Computed values

Ni₅Al₂Ge [C2/m], As_Ge, 1 in every 4 substituted | PET-OMat-S (machine-learned potential) | ΔE_sub: 0.46 eV